Computed values

1. Mg3P2 [Ia-3], Te substituting for P (site 1 of 2), 1 in 16: LDA lattice constant a 11.95 Å, mean distance from the doped site to its 6 nearest neighbours 2.834 Å, change in volume per atom 1.663 %
2. fluorite CdF₂, (111) surface plane, 12.7 Å thick film: PET-MAD-S 1.6+D3(BJ) (machine-learned potential) surface energy 0.62 J/m2
3. TiTa2W3 [P2/m]: PET-OMAD-S (machine-learned potential) bulk modulus 216 GPa
4. PtGe₂, (100) thin film, ≈12 Å thick, Ge → Al substitution at the outermost Ge sites: rev-vdW-DF2 density of states within about 0.2 eV of the Fermi level 0.543 states/eV per atom
5. Sc6Al3GaN10 [Amm2]: r2SCAN hole mass (harmonic mean over directions) 0.348 m_e, energy of mixing from Sc3Ga2N5 and Sc3Al2N5 in the I4/mmm structure 0.642 meV/atom
6. δ-WN, (112̄0) surface plane, 8.5 Å thick film: PBE theoretical band gap 0.00 eV
7. PdAu [Pm3̄m, cubic], (110) surface plane, 13.7 Å thick film: LDA density of states within about 0.2 eV of the Fermi level 0.736 states/eV per atom
8. In₅BN₆ [P31m, trigonal], Sn_In (site 2 of 2), 1 out of 15: LDA substitution energy 0.61 eV
9. MgZnO2 [R3m], under +0.8% of biaxial strain in the (0001) plane ({111} on the underlying cubic axes): LDA theoretical widest gap near the Fermi level 1.551 eV, theoretical gap between filled and empty levels 1.551 eV; vs experimental value: Mg0.5Zn0.5O (alloy): band gap = 4.5 eV (film, metastable solid solution)
10. AgBiAsI [P3m1], (11-20) surface, 8.5 Å film: PBE0@PBE theoretical band gap 1.70 eV
11. GeSb₂Se₂Te₂ [R3̄m, rhombohedral], (101̄1) surface plane, 10.6 Å thick film: r2SCAN surface energy 0.11 J/m2
12. Ba₂YNbO₆ [Fm3̄m, cubic]: LAK (remark: doubtful: it includes the strain energy of another functional's geometry) energy of formation -3.47 eV/atom
13. Heusler LiPd₂Ge, (110) surface plane, 10.6 Å thick film: r2SCAN+rVV10 density of states within about 0.2 eV of the Fermi level 0.424 states/eV per atom
14. KNi₂Se₂ [I4/mmm, tetragonal], (101) surface plane, 7.4 Å thick film: r2SCAN density of states within about 0.2 eV of the Fermi level 0.943 states/eV per atom
15. zinc-blende AlP [F-43m]: rev-vdW-DF2 theoretical band gap 1.70 eV; vs experimental value: band gap = 2.45 eV (300 K, indirect)
16. ZrGeO4 [Cmmm], neutral Zr-on-Ge antisite, 24-atom cell: MS2 theoretical widest gap near the Fermi level 2.474 eV, theoretical gap between filled and empty levels 2.474 eV